[DFT-r2SCAN] LaScPt2Ga2 [P-3m1]: ρ_calc = 9.898 g cm⁻³, average nearest-neighbor distance = 2.740 Å, unit cell dimension a = 4.426 Å, unit-cell parameter c = 7.054 Å, mean bond length between the La site and its 14 nearest neighbours = 3.350 Å
[r²SCAN+D3(BJ)] HfNI [P4/nmm]: ρ_calc = 8.126 g cm⁻³, average nearest-neighbor distance = 2.516 Å, unit cell dimension a = 3.762 Å, unit-cell parameter c = 9.224 Å, mean bond length between the Hf site and its 4 nearest neighbours = 2.111 Å
[DFT-r2SCAN] LaMg2Zn2 [I4/mmm]: ρ_calc = 4.601 g cm⁻³, average nearest-neighbor distance = 2.787 Å, unit cell dimension a = 4.375 Å, unit-cell parameter c = 12.00 Å, mean bond length between the La site and its 16 nearest neighbours = 3.525 Å
[DFT-HSE06] AuCd2AlSe4 [I-42m]: ρ_calc = 5.974 g cm⁻³, average nearest-neighbor distance = 2.497 Å, unit cell dimension a = 6.020 Å, unit-cell parameter c = 11.73 Å, mean bond length between the Au site and its 4 nearest neighbours = 2.646 Å